crystal, symmetry, case, method, computed band gap [eV]
zinc silicon nitride, P3m1, -, B3LYP, 2.5
SnSi7C8, Pm, "+1.5% biaxial strain in the (001) plane, other dimensions held", HSE06@PBE, 2.6